{"compound": "orthorhombic Na2PdS2", "space_group": "Cmc21", "method": "r2SCAN", "calculated bandgap energy [eV]": 1.19}
{"compound": "monoclinic Hf3VMoC5", "space_group": "Cm", "method": "HSE06", "calculated bandgap energy [eV]": 0.00}
{"compound": "monoclinic Cu5Co2Ni5", "space_group": "C2/m", "method": "HSE06", "calculated bandgap energy [eV]": 0.00}
{"compound": "trigonal ordered Hf0.2Ti0.8S2", "space_group": "P-3m1", "system": "+3% (0001) biaxial strain, out-of-plane dimension fixed", "method": "vdW-DF-cx", "calculated bandgap energy [eV]": 0.19}
{"compound": "brownmillerite Sr2In2O5", "space_group": "Ima2", "system": "+1.6% (100) biaxial strain, out-of-plane dimension fixed", "method": "PBE0", "calculated bandgap energy [eV]": 2.96}
{"compound": "Sc3RhGaAl2SnGe", "space_group": "Ima2", "method": "r2SCAN", "calculated bandgap energy [eV]": 0.00}
{"compound": "monoclinic Rb2PuO2Cl4", "space_group": "C2/m", "system": "under biaxial strain of +1.6% in the (001) plane", "method": "r2SCAN", "calculated bandgap energy [eV]": 1.35}
{"compound": "TaW3", "space_group": "Immm", "system": "-1.5% biaxial strain in the (100) plane", "method": "WC", "calculated bandgap energy [eV]": 0.00}
{"compound": "orthorhombic Y3In3Si", "space_group": "Imm2", "method": "mBEEF", "calculated bandgap energy [eV]": 0.00}
{"compound": "CsY2TlTe4", "space_group": "P-6m2", "system": "+1.2% biaxial strain in the (0001) plane", "method": "HSE12", "calculated bandgap energy [eV]": 1.94}
{"compound": "Ta4Mo3Ir", "space_group": "Pmmm", "system": "+2.4% biaxial strain in the (001) plane", "method": "r2SCAN+SOC", "calculated bandgap energy [eV]": 0.00}
{"compound": "RbKBrI", "space_group": "P4/mmm", "method": "PBE0@PBE", "calculated bandgap energy [eV]": 5.88}
{"compound": "C14H8S2", "space_group": "P21/c", "system": "at 2 GPa", "method": "DD-RSH-CAM", "calculated bandgap energy [eV]": 3.99}
{"compound": "Na2Li2TiS2O2", "space_group": "C2/m", "system": "at 8 GPa", "method": "HSE06", "calculated bandgap energy [eV]": 0.95}
{"compound": "orthorhombic In2SiO5", "space_group": "Pnma", "method": "PBEsol", "calculated bandgap energy [eV]": 2.15}
{"compound": "tetragonal ordered NbCoSi0.5Ge0.5", "space_group": "P-4m2", "system": "-1.2% [001] uniaxial strain", "method": "HSE06", "calculated bandgap energy [eV]": 1.62}
{"compound": "monoclinic Sc6AsP2Sb3", "space_group": "C2/m", "system": "under biaxial strain of -1.5% in the (010) plane", "method": "PBEsol", "calculated bandgap energy [eV]": 0.00}
{"compound": "orthorhombic C10H6As4Se4", "space_group": "Fmmm", "method": "HSE06+D3(BJ)", "calculated bandgap energy [eV]": 0.63}
{"compound": "monoclinic ZrPt2Se6", "space_group": "C2/m", "system": "under biaxial strain of -2.4% in the (001) plane", "method": "PBEsol0", "calculated bandgap energy [eV]": 1.66}
{"compound": "tetragonal Ba3PbS4", "space_group": "P4/mmm", "method": "DD-PBE0", "calculated bandgap energy [eV]": 2.27}
{"compound": "hexagonal YIr2In", "space_group": "P63/mmc", "system": "uniaxial ε_[1-100] = +4.5%, ε⊥ = 0", "method": "PBEsol", "calculated bandgap energy [eV]": 0.00}
{"compound": "monoclinic CrSb3Se6S2", "space_group": "C2/m", "method": "PBEsol+DMFT", "calculated bandgap energy [eV]": 0.00}
{"compound": "rhombohedral ordered K0.5Na0.5SrCl3", "space_group": "R3", "system": "-2.4% (10-10) biaxial strain, out-of-plane dimension fixed", "method": "LC-ωPBE", "calculated bandgap energy [eV]": 12.13}
{"compound": "monoclinic ordered PbS0.1Se0.1Te0.8", "space_group": "C2/m", "method": "LDA", "calculated bandgap energy [eV]": 0.37}
{"compound": "monoclinic Mg3SnSi2O8", "space_group": "C2/m", "system": "under biaxial strain of +2% in the (100) plane", "method": "DD-RSH-CAM", "calculated bandgap energy [eV]": 4.44}
{"compound": "trigonal Mn3Co5Pt2", "space_group": "P3m1", "method": "PBEsol+DMFT", "calculated bandgap energy [eV]": 0.00}
{"compound": "orthorhombic ordered MgSe0.125Te0.875", "space_group": "Fmm2", "method": "HSE06", "calculated bandgap energy [eV]": 3.13}
{"compound": "trigonal ordered PtS0.75Se0.25Te", "space_group": "P3m1", "method": "HSE06", "calculated bandgap energy [eV]": 0.00}
{"compound": "tetragonal LiHg2InSe2S2", "space_group": "P-4", "system": "under biaxial strain of -1% in the (001) plane", "method": "HSE06", "calculated bandgap energy [eV]": 1.52}
{"compound": "tetragonal TiMoN", "space_group": "I41md", "system": "uniaxial ε_[110] = +2%, ε⊥ = 0", "method": "LAK", "calculated bandgap energy [eV]": 0.00}
{"compound": "cubic MgZrIrAl", "space_group": "F-43m", "method": "HSE06", "calculated bandgap energy [eV]": 1.46}
{"compound": "rhombohedral MgZn5Se6", "space_group": "R3", "method": "HSE06", "calculated bandgap energy [eV]": 2.61}